HISS predicts that a near-interface hydrogen interstitial in a-Al2O3/ML-WSe2 (3.3 Å inside a-Al2O3 from interface 2, coordinated by 1 O (q = +1) or 2 Al (q = -1)) (remark: one site in one model; shallow levels aren't counted; includes a wider rearrangement of the stack) has a stable charge state with the Fermi level at the VBM of monolayer WSe2 of 1 e and a ground-state defect charge q with ε_F at the monolayer WSe2 conduction-band minimum of -1 e.
HISS predicts that a near-interface hydrogen interstitial in a-HfO2/ML-WSe2 (5.3 Å inside a-HfO2 from interface 1, coordinated by 1 O (q = +1) or 3 Hf (q = -1)) (remark: one site in one model; shallow levels aren't counted; its depth differs with its charge) has a stable charge state with the Fermi level at the VBM of monolayer WSe2 of 1 e and a ground-state defect charge q with ε_F at the monolayer WSe2 conduction-band minimum of -1 e.
HISS gives a Se vacancy near the interface of h-BN on monolayer WSe2 (1.6 Å into the monolayer WSe2 from interface 1) (remark: one site in one model; shallow levels aren't counted; includes a wider rearrangement of the stack) a stable charge state with the Fermi level at the VBM of monolayer WSe2 of 0.00 e and a ground-state defect charge q with ε_F at the monolayer WSe2 conduction-band minimum of -1 e.